Crystal & Symmetry & Theory & Result \\
\hline
Ba2 Ga4 Pd5 & Fmmm & r2SCAN & mean net atomic charge of Ba from Bader analysis 1.29 e; mean net atomic charge of Pd from Bader analysis -0.69 e; mean net atomic charge of Ga from Bader analysis 0.22 e \\
C8H7BrO3 & P21/c & r2SCAN+rVV10 & heat of formation -0.33 eV atom⁻¹ \\
Au1 Cu6 Pt5 & Cmmm & r2SCAN & calculated band gap 0.00 eV \\
Au3Bi2Sb & Cmcm & r2SCAN+rVV10 & wavelength of the dip in R(λ) 480 nm; reflectance at the dip minimum 54 % \\
CsS3 & P-1 & r2SCAN+rVV10 & m_e* (DOS) 1.7 m_e; effective density of states in the conduction band at room temperature 5.3e+19 cm^-3; gap to the next-higher conduction band 0.34 eV; hole effective mass m_h* 4.4 m_e; hole density-of-states effective mass 4.3 m_e; N_v at room temperature 2.2e+20 cm^-3 \\
C12H13NO5 & P-1 & r2SCAN+rVV10 & m_e* (DOS) 7.2 m_e; effective density of states in the conduction band at room temperature 4.9e+20 cm^-3; gap to the next-higher conduction band 0.27 eV; hole effective mass m_h* 3.3 m_e; hole density-of-states effective mass 4.7 m_e; N_v at room temperature 2.6e+20 cm^-3 \\
Ag3 Br7 Mn1 & Cm & r2SCAN+U+rVV10 & mean net atomic charge of Ag from Bader analysis 0.60 e; mean net atomic charge of Mn from Bader analysis 1.37 e; mean net atomic charge of Br from Bader analysis -0.45 e \\
HfNiCuAl & F-43m & r2SCAN & plasma frequency ω_p 3.91 eV; RMS Fermi velocity 4.63 ×10⁵ m/s; interconnect figure of merit ρλ 15.4 ×10⁻¹⁶ Ω m² \\
Ag12 Al3 Zn1 & P4/mmm & r2SCAN & 4d-projected local density of states at the Fermi level per eV per silver atom 0.050; 3d-projected local density of states at the Fermi level per eV per zinc atom 0.004; 3p-projected local density of states at the Fermi level per eV per aluminum atom 0.59 \\
Ga8 In3 & Immm & r2SCAN & Im ε_inter at ħω = 3 eV 13; Im ε_inter at ħω = 5 eV 2.4 \\
Be1 Cd1 Te2 & Cm & HSE06 & calculated minimum vertical gap between the valence and conduction bands 2.48 eV; calculated E_g^SOC 2.26 eV; calculated smallest direct gap including spin–orbit coupling (SOC) 2.26 eV \\
Fe4 Zn1 Zr5 & P4/mmm & r2SCAN & maximum integrated spin magnetization within an atomic sphere 1.62 μ_B \\